| crystal | space group | theory | ΔHf [eV per atom] |
|---|---|---|---|
| Ca1 Cu2 Ge2 Mg1 | P4/nmm, no. 129 | DFT (PBEsol) | -0.3 |